First-principles data

Ta2Nb2VMoN6 (space group P-6, no. 174) (+2% uniaxial strain along [0001]) was studied in r²SCAN, where its density of states within about 0.4 eV of the Fermi level equals 0.346 states/eV per atom, its energy relative to the unstrained cell equals 7.285 meV/atom and its uniaxial stress, positive in tension equals 10.50 GPa. Within DFT-LDA, InVTe4 (space group P-6m2, no. 187) (spins alternating (10-10) planes) is found to have a density of states within about 0.4 eV of the Fermi level of 0.771 states/eV per atom and a largest spin moment on one atom of 1.095 μB. Within r²SCAN, ordered Ta0.75Nb0.25C (space group Pmmm, no. 47) is found to have a density of states within about 0.4 eV of the Fermi level of 0.302 states/eV per atom. NbW2MoSe8 (space group P-6m2, no. 187) (-4.5% biaxial strain in the (0001) plane, other dimensions held) was studied in PBE+D3(BJ), where its density of states within about 0.4 eV of the Fermi level equals 0.265 states/eV per atom, its energy relative to the unstrained cell equals 63.21 meV/atom and its mean in-plane stress, positive in tension equals -11.91 GPa. Be2NiZnAl2 (space group Pm, no. 6) (at 8 GPa) was studied in GGA-PBE, where its density of states within about 0.4 eV of the Fermi level equals 0.310 states/eV per atom. Within PW91, Mo4GaSe8 (space group F-43m, no. 216) (remark: doubtful) is found to have a density of states within about 0.4 eV of the Fermi level of 0.382 states/eV per atom. BaSnN3 (space group Imma, no. 74) (on the lattice of BaSnO3) was studied in vdW-DF2, where its density of states within about 0.4 eV of the Fermi level equals 1.036 states/eV per atom. Ti3C2Si (space group P63/mmc, no. 194) (-0.8% biaxial strain in the (0001) plane) was studied in GGA-PBE, where its density of states within about 0.4 eV of the Fermi level equals 0.315 states/eV per atom, its energy relative to the unstrained cell equals 2.496 meV/atom and its mean in-plane stress, positive in tension equals -3.278 GPa.